First-principles data

| crystal | space group | case | theory | remark | log10 of the equilibrium concentration of dissolved O in atoms per host atom at 100 °C | log10 of the equilibrium concentration of dissolved O in atoms per host atom at 400 °C | log10 of the equilibrium concentration of dissolved O in atoms per host atom at 800 °C |
|---|---|---|---|---|---|---|---|
| ZrC | Fm-3m | interstitial O, O takes a site of C and pushes that atom out, under 1 bar each of H2O and H2, if no compound forms | PBEsol on rescaled r2SCAN geometries | not checked against measurements | -19.6 | -11.1 | -7.1 |